Simulation summary

formula & symmetry & case & method & result & observed \\
\hline
C2SiZr & P3m1, No. 156 & vanadium at the Si position (site 2 of 2), 1 out of 8 & DFT-PBE & substitutional energy 0.63 eV & - \\
W2S3Se & Pmm2 & - & PBE+D3(BJ) & unit-cell edge length a 3.185 Å; lattice constant b 12.33 Å; length of lattice vector c 5.512 Å & - \\
beta-AlGaO3 & C2/m & - & DFT-PBE & directionally averaged hole effective mass (harmonic mean) 4.275 m_0 & - \\
rock-salt CsCl & Fm-3m & (110) surface, 14.6 Å film & DFT-PBE & ionization potential 5.50 eV & CsCl (Pm-3m): ionisation energy 7.71 eV (photoelectric threshold) \\